Calculated properties

Al₀.₂₅Ga₀.₇₅N/GaN(0001) with the Al₀.₂₅Ga₀.₇₅N coherently strained to the substrate, Ga atom (bonded to 3 N at 1.96 to 2.01 Å; 1.9 Å from the defect's centre; 1.6 Å into the Al0.25Ga0.75N from the interface at the Ga face (0001) of GaN) at an N vacancy (charge 0; spin moment 1 μB; 1.0 Å into the Al0.25Ga0.75N from the interface at the Ga face (0001) of GaN) in a stack; PBEsol ΔSCF on HSE06 geometries (remark: atoms' shifts narrowly missed their lab check; one small model of the interface; the alloy is an ordered stand-in; includes this model's interface dipole); Ga 2p binding energy shift due to initial-state effects, relative to the line averaged over the GaN interior before the defect is introduced: 0.44 eV; core-hole relaxation part of the Ga 2p chemical shift with respect to the mean line inside the defect-free GaN: -0.55 eV